Simulation summary

formula & system & functional & remark & energy change on moving the solute from a substitutional site in bulk MoSi$_{2}$ to the most stable segregation site [eV] \\
\hline
Mo-site Co at the symmetric tilt grain boundary with (112) boundary plane and [1$\bar{1}$0] tilt axis in C11b MoSi$_{2}$ & 1 solute atom per 0.82 nm² & PBEsol & not checked against measurements & -0.70 \\